Calculated properties

MnP-type PtGe
functional: r²SCAN
superconducting Tc (mu* = 0.10): 0.27 K
superconducting Tc (mu* = 0.16): 0.00 K

cubic AuGa2 (Fm-3m, cubic)
functional: r²SCAN
superconducting Tc (mu* = 0.10): 1.7 K
superconducting Tc (mu* = 0.16): 0.66 K

trigonal RhPtSb2 (P-3m1, trigonal)
functional: PBEsol + spin-orbit coupling
superconducting Tc (mu* = 0.10): 3.0 K
superconducting Tc (mu* = 0.16): 1.5 K

tetragonal LaPdSb2 (P4/nmm, tetragonal)
functional: PBEsol + spin-orbit coupling
superconducting Tc (mu* = 0.10): 6.9 K
superconducting Tc (mu* = 0.16): 5.2 K

rhombohedral GeSbTe3 (R3m, rhombohedral)
functional: PBEsol + spin-orbit coupling
superconducting Tc (mu* = 0.10): 1.7 K
superconducting Tc (mu* = 0.16): 0.68 K

cubic MgNi2Sb (Fm-3m, cubic)
functional: r²SCAN
superconducting Tc (mu* = 0.10): 2.0 K
superconducting Tc (mu* = 0.16): 0.80 K

Ta2C (Pnnm)
functional: PBEsol + spin-orbit coupling
superconducting Tc (mu* = 0.10): 0.00 K
superconducting Tc (mu* = 0.16): 0.00 K

cubic La3SnO (Pm-3m, cubic)
functional: r²SCAN
superconducting Tc (mu* = 0.10): 5.4 K
superconducting Tc (mu* = 0.16): 3.1 K

high-temperature LaIr2Si2
functional: r²SCAN
superconducting Tc (mu* = 0.10): 3.5 K
superconducting Tc (mu* = 0.16): 1.6 K

hexagonal Sc3PtGa5 (P-62m, hexagonal)
functional: r²SCAN
superconducting Tc (mu* = 0.10): 0.00 K
superconducting Tc (mu* = 0.16): 0.00 K

tetragonal ThRuSi3 (I4mm, tetragonal)
functional: PBEsol + spin-orbit coupling
superconducting Tc (mu* = 0.10): 0.63 K
superconducting Tc (mu* = 0.16): 0.00 K

cubic Hf4BN3 (Pm-3m, cubic)
functional: r²SCAN
superconducting Tc (mu* = 0.10): 6.0 K
superconducting Tc (mu* = 0.16): 2.5 K

ScAg2In (Fm-3m)
functional: r²SCAN
superconducting Tc (mu* = 0.10): 0.12 K
superconducting Tc (mu* = 0.16): 0.00 K

hexagonal HfPdAs (P-62m, hexagonal)
functional: PBEsol + spin-orbit coupling
superconducting Tc (mu* = 0.10): 2.3 K
superconducting Tc (mu* = 0.16): 0.91 K

fluorite-type ScH2 (Fm-3m)
functional: r²SCAN
superconducting Tc (mu* = 0.10): 0.27 K
superconducting Tc (mu* = 0.16): 0.00 K

tetragonal Hf3Se2 (I4/mmm, tetragonal)
functional: r²SCAN
superconducting Tc (mu* = 0.10): 0.00 K
superconducting Tc (mu* = 0.16): 0.00 K

orthorhombic TaB (Cmcm, orthorhombic)
functional: PBEsol + spin-orbit coupling
superconducting Tc (mu* = 0.10): 0.00 K
superconducting Tc (mu* = 0.16): 0.00 K

orthorhombic V3GeC (Cmcm, orthorhombic)
functional: r²SCAN
superconducting Tc (mu* = 0.10): 2.2 K
superconducting Tc (mu* = 0.16): 0.53 K

tetragonal YAu2Si2 (I4/mmm, tetragonal)
functional: PBEsol + spin-orbit coupling
superconducting Tc (mu* = 0.10): 0.41 K
superconducting Tc (mu* = 0.16): 0.00 K

L12 NbRh3
functional: r²SCAN
superconducting Tc (mu* = 0.10): 0.00 K
superconducting Tc (mu* = 0.16): 0.00 K

TiIrPtZn (I-4m2)
functional: PBEsol + spin-orbit coupling
superconducting Tc (mu* = 0.10): 0.00 K
superconducting Tc (mu* = 0.16): 0.00 K

rutile IrO2
functional: r²SCAN
superconducting Tc (mu* = 0.10): 0.00 K
superconducting Tc (mu* = 0.16): 0.00 K

tetragonal CuAgAu2 (P4/mmm, tetragonal)
functional: PBEsol + spin-orbit coupling
superconducting Tc (mu* = 0.10): 0.00 K
superconducting Tc (mu* = 0.16): 0.00 K

CuAu3 (Pm-3m)
functional: r²SCAN
superconducting Tc (mu* = 0.10): 0.00 K
superconducting Tc (mu* = 0.16): 0.00 K

CaC6 (R-3m)
functional: r²SCAN
superconducting Tc (mu* = 0.10): 17 K
superconducting Tc (mu* = 0.16): 9.9 K

Y3MgN (Pm-3m)
functional: r²SCAN
superconducting Tc (mu* = 0.10): 0.00 K
superconducting Tc (mu* = 0.16): 0.00 K

cubic LiAg2Ge (Fm-3m, cubic)
functional: r²SCAN
superconducting Tc (mu* = 0.10): 1.1 K
superconducting Tc (mu* = 0.16): 0.37 K

cubic TaO (Pm-3m, cubic)
functional: PBEsol + spin-orbit coupling
superconducting Tc (mu* = 0.10): 2.3 K
superconducting Tc (mu* = 0.16): 0.66 K

cubic PdAg7 (Fm-3m, cubic)
functional: r²SCAN
superconducting Tc (mu* = 0.10): 0.00 K
superconducting Tc (mu* = 0.16): 0.00 K

tetragonal HfTaN (P4/nmm, tetragonal)
functional: r²SCAN
superconducting Tc (mu* = 0.10): 6.1 K
superconducting Tc (mu* = 0.16): 3.0 K

Zr6CuBi2 (P-62m)
functional: r²SCAN
superconducting Tc (mu* = 0.10): 0.31 K
superconducting Tc (mu* = 0.16): 0.00 K

cubic Ru2VGa (Fm-3m, cubic)
functional: r²SCAN
superconducting Tc (mu* = 0.10): 0.00 K
superconducting Tc (mu* = 0.16): 0.00 K